Within r2SCAN meta-GGA, ReMoS$_{2}$Te$_{2}$ [P3m1, trigonal] (-1% biaxial strain in the (0001) plane) is found to have a density of states within about 0.2 eV of the Fermi level of 0.397 states/eV per atom.
Within RPBE, Cs$_{2}$AuMnCl$_{6}$ [P-3m1, trigonal] (at 6 GPa) is found to have a density of states within about 0.2 eV of the Fermi level of 0.334 states/eV per atom, a spin polarisation near the Fermi level of 83.07 % and a largest spin moment on one atom of 4.021 μB.
Within GGA-PBEsol, A15 Nb$_{3}$Ir is found to have a density of states within about 0.2 eV of the Fermi level of 0.661 states/eV per atom.
B4N3Sb [Imm2] was studied in DFT-LDA, where its density of states within about 0.2 eV of the Fermi level equals 0.262 states/eV per atom.
Cu3GaN [Pm-3m] was studied in GGA-PBE, where its density of states within about 0.2 eV of the Fermi level equals 0.372 states/eV per atom.
TaV$_{2}$CN$_{2}$ [Amm2, orthorhombic] (-1.6% biaxial strain in the (001) plane) was studied in GGA-PBE, where its density of states within about 0.2 eV of the Fermi level equals 0.592 states/eV per atom, its energy relative to the unstrained cell equals 11.78 meV/atom and its mean in-plane stress, positive in tension equals -12.31 GPa.
Within WC, gamma-TiCu [P4/nmm] is found to have a density of states within about 0.2 eV of the Fermi level of 0.609 states/eV per atom.
FeS (iron monosulfide) [P6$_{3}$/mmc, hexagonal] was studied in r2SCAN meta-GGA, where its density of states within about 0.2 eV of the Fermi level equals 0.762 states/eV per atom and its mean Fermi velocity equals 3.053 10⁵ m/s.
RhRu$_{2}$Ni [P3m1, trigonal] was studied in LDA (VWN), where its density of states within about 0.2 eV of the Fermi level equals 1.236 states/eV per atom and its mean Fermi velocity equals 3.304 10⁵ m/s.
AgIn [P4/mmm, tetragonal] (+1% biaxial strain in the (110) plane) was studied in r2SCAN meta-GGA, where its density of states within about 0.2 eV of the Fermi level equals 0.321 states/eV per atom, its mean Fermi velocity equals 12.78 10⁵ m/s, its energy relative to the unstrained cell equals 1.373 meV/atom and its mean in-plane stress, positive in tension equals 0.984 GPa.
Within SCAN, Ca$_{6}$AuSiN$_{2}$ [Fm-3m, cubic] (on the lattice of Ca6SiGeN2) is found to have a density of states within about 0.2 eV of the Fermi level of 0.567 states/eV per atom.
Within r²SCAN+rVV10, Fe2PCl [P4mm] (-2% uniaxial strain along [110]) is found to have a density of states within about 0.2 eV of the Fermi level of 0.495 states/eV per atom, a mean Fermi velocity of 3.254 10⁵ m/s, a spin polarisation near the Fermi level of 8.77 % and a largest spin moment on one atom of 2.559 μB.
TaNiAl2 [I4/mmm] was studied in GGA-PBEsol, where its density of states within about 0.2 eV of the Fermi level equals 0.818 states/eV per atom and its mean Fermi velocity equals 2.672 10⁵ m/s.
Within GGA-PBE, TiNbO$_{4}$ [I-4m2, tetragonal] (+1.5% uniaxial strain along [100], other dimensions held) is found to have a density of states within about 0.2 eV of the Fermi level of 0.583 states/eV per atom, a spin polarisation near the Fermi level of 72.18 %, a largest spin moment on one atom of 0.362 μB, an energy relative to the unstrained cell of 2.127 meV/atom and a uniaxial stress, positive in tension of 3.777 GPa.
A 2D sheet of PbGeS$_{2}$Se$_{2}$ (on the lattice of SnGeS2Se2) was studied in GGA-PBE, where its density of states within about 0.2 eV of the Fermi level equals 0.319 states/eV per atom.
Within SCAN, Mn$_{3}$Co$_{3}$Ni$_{4}$ [P4mm, tetragonal] is found to have a density of states within about 0.2 eV of the Fermi level of 0.656 states/eV per atom, a spin polarisation near the Fermi level of -48.91 % and a largest spin moment on one atom of 3.567 μB.
Within GGA-PBE, TiMo$_{2}$Si$_{6}$ [C222, orthorhombic] is found to have a density of states within about 0.2 eV of the Fermi level of 0.368 states/eV per atom.
AgCuIn [I4mm, tetragonal] was studied in GGA-PBEsol, where its density of states within about 0.2 eV of the Fermi level equals 0.251 states/eV per atom and its mean Fermi velocity equals 11.83 10⁵ m/s.
CaTaFe$_{4}$ [F-43m, cubic] was studied in r2SCAN meta-GGA, where its density of states within about 0.2 eV of the Fermi level equals 0.354 states/eV per atom, its spin polarisation near the Fermi level equals -10.25 % and its largest spin moment on one atom equals 2.337 μB.
Fe$_{2}$SeTe [P4mm, tetragonal] (-3.6% biaxial strain in the (001) plane) was studied in DFT-LDA, where its density of states within about 0.2 eV of the Fermi level equals 0.824 states/eV per atom, its mean Fermi velocity equals 2.488 10⁵ m/s, its spin polarisation near the Fermi level equals -14.91 %, its largest spin moment on one atom equals 1.734 μB, its energy relative to the unstrained cell equals 28.88 meV/atom and its mean in-plane stress, positive in tension equals -7.364 GPa.
Within GGA-PBE, TaMo$_{4}$ [R-3m, rhombohedral] is found to have a density of states within about 0.2 eV of the Fermi level of 0.836 states/eV per atom.
Within r2SCAN meta-GGA, cubic lutetium dihydride is found to have a density of states within about 0.2 eV of the Fermi level of 0.182 states/eV per atom, a mean Fermi velocity of 7.661 10⁵ m/s, a shear modulus (Hill average) of 73.63 GPa, a Young's modulus (Hill average) of 177.3 GPa, an elastic constant C11 of 175.3 GPa and an elastic constant C12 of 62.24 GPa.
TaMoTe$_{4}$ [P-6m2, hexagonal] (+2.4% biaxial strain in the (0001) plane, other dimensions held) was studied in r²SCAN+rVV10, where its density of states within about 0.2 eV of the Fermi level equals 0.493 states/eV per atom.
In2SbBi [P4mm] was studied in r²SCAN+D3(BJ), where its density of states within about 0.2 eV of the Fermi level equals 0.232 states/eV per atom and its mean Fermi velocity equals 6.904 10⁵ m/s.
Co$_{2}$NiCu [I4/mmm, tetragonal] was studied in WC, where its density of states within about 0.2 eV of the Fermi level equals 1.201 states/eV per atom, its mean Fermi velocity equals 2.599 10⁵ m/s, its spin polarisation near the Fermi level equals -72.79 % and its largest spin moment on one atom equals 1.717 μB.
Within GGA-PBEsol, ScVAlC [P-6m2] (-3% uniaxial strain along [11-20], other dimensions held) is found to have a density of states within about 0.2 eV of the Fermi level of 0.514 states/eV per atom, an energy relative to the unstrained cell of 10.50 meV/atom and a uniaxial stress, positive in tension of -8.142 GPa.
Within GGA-PBE, NbWSi$_{4}$ [C2/m, monoclinic] (+1.5% uniaxial strain along [010], other dimensions held) is found to have a density of states within about 0.2 eV of the Fermi level of 0.261 states/eV per atom, an energy relative to the unstrained cell of 2.896 meV/atom and a uniaxial stress, positive in tension of 4.536 GPa.
Within DFT-LDA, RuCu [P-6m2, hexagonal] is found to have a density of states within about 0.2 eV of the Fermi level of 1.225 states/eV per atom, a mean Fermi velocity of 3.725 10⁵ m/s, a Drude plasma energy (mean over directions) of 7.345 eV, a Drude plasma energy (in the basal plane) of 7.985 eV, a Drude plasma energy (along c) of 5.859 eV and a resistivity times mean free path, ρλ (mean over directions) of 4.598 10⁻¹⁶ Ω m².
Within DFT-LDA, TaRu$_{3}$ [Pm-3m, cubic] is found to have a density of states within about 0.2 eV of the Fermi level of 1.058 states/eV per atom and a mean Fermi velocity of 5.058 10⁵ m/s.
NiAl$_{2}$ [Fm-3m, cubic] (on the lattice of AuAl2) was studied in LDA (VWN), where its density of states within about 0.2 eV of the Fermi level equals 0.497 states/eV per atom, its mean Fermi velocity equals 8.319 10⁵ m/s and its largest spin moment on one atom equals 0.000 μB.
Within GGA-PBE, Fe$_{3}$NiP$_{4}$ [Pm, monoclinic] (+3% uniaxial strain along [100], other dimensions held) is found to have a density of states within about 0.2 eV of the Fermi level of 0.438 states/eV per atom.
Experiment gives Ta (Im-3m) a shear modulus of 69.2 GPa (bcc), a Young's modulus of 185 GPa (bcc, 293 K), a C11 of 262 GPa (single crystal, 298 K) and a C12 of 161.1 GPa (bcc, single crystal, 300 K, adiabatic). Within GGA-PBE, Ta (elemental tantalum) [Im-3m, cubic] is found to have a density of states within about 0.2 eV of the Fermi level of 1.341 states/eV per atom, a mean Fermi velocity of 5.924 10⁵ m/s, a shear modulus (Hill average) of 66.32 GPa, a Young's modulus (Hill average) of 179.5 GPa, an elastic constant C11 of 275.0 GPa and an elastic constant C12 of 168.4 GPa.